cubic Pd2ZrIn [Fm-3m, #225] by r2SCAN, harmonic -> softest optical mode frequency at the Γ point (r2SCAN, negative for an unstable mode) 72 1/cm, max. phonon frequency at q = 0 (r2SCAN, without NAC) 167 1/cm, r2SCAN minimum phonon frequency ω_min over cell-doubling modes (< 0 if imaginary) 47 1/cm, frequency of the strongest phonon instability calculated with r2SCAN (imaginary shown as negative, 0 if no mode is unstable) 0 1/cm, max. phonon freq. (r2SCAN) 187 1/cm, r²SCAN mean phonon frequency 113 1/cm
tetragonal SmTcPO [P4/nmm, #129] by PBEsol, fully quasi-harmonic -> mean linear thermal expansion coefficient at room temperature (full QHA, PBEsol) 7.7 ×10⁻⁶ K⁻¹
Cd2AlCl5 [I222] by r2SCAN -> ε_inf 3.17
ScGe2F7 [Immm] by the Bethe-Salpeter equation (on r2SCAN's bands) -> BSE binding energy of the lowest singlet exciton 1.127 eV, energy offset ΔE of the lowest optically bright exciton from the lowest singlet state 0.000 meV, total oscillator strength of the lowest bright exciton 2.52 per nm³, singlet–triplet exchange splitting of the lowest exciton 1132.4 meV
tetragonal Mg2NiH4 [I41/a, #88], carriers: electrons by a calculation of masses (PBEsol's bands fitted to HSE06's, without spin-orbit coupling) -> minimum eigenvalue of the electron effective mass tensor at the HSE06 level 0.50 m₀, HSE06 electron effective mass along the heaviest direction 1.07 m₀, n-type DOS effective mass md* at the HSE06 level 1.56 m₀, assured electron density-of-states effective mass (HSE06) 1.56 m₀, HSE06 conduction-band complexity factor 4.1, assured electron complexity factor (HSE06) 4.1
tetragonal Ba3HfS5 [I4/mcm, #140] by r2SCAN+rVV10 with independent particles and HSE06's gap, at long wavelengths -> long-wavelength birefringence in the independent-particle approximation 0.046, index of refraction n(λ → ∞) at the independent-particle level 2.37
monoclinic Pb4Er4HgS11 [C2/m, #12] by PBEsol (remark: 4f levels left out) -> calculated energy band gap 1.51 eV
trigonal NaGeAsTe3 [P3m1, #156] by HSE06 -> calculated energy band gap 0.93 eV
tetragonal KCo2Sb2 [I4/mmm, #139] by r2SCAN+rVV10 -> largest local moment 1.58 μB, magnetization 0.00 T, absolute value of the spin polarization at EF 0.0 %, energy of the lowest non-ferromagnetic order relative to the ferromagnetic state -50 meV per magnetic atom
rhombohedral HfGe2O6 [R3, #146] by HSE06 -> calculated smallest direct band-gap energy Eg,dir 6.20 eV
Rb2Li2ZrTe4 [P42/mcm] by r2SCAN -> ε_inf 4.33, lowest optical phonon frequency 17 1/cm, maximum zone-center phonon frequency with LO-TO splitting 372 1/cm, largest principal refractive index 2.09, largest principal Born effective charge of Zr 1.99 e
tetragonal BiAsO4 [P4/nbm, #125] by r2SCAN -> electron DOS mass 0.44 m₀, electron effective mass in the lightest direction 0.38 m₀, m*e along the heaviest axis 0.63 m₀, energy separation to the next conduction band at the CBM 2.67 eV, DOS effective mass md* for holes 0.63 m₀, mh* along the lightest direction 0.58 m₀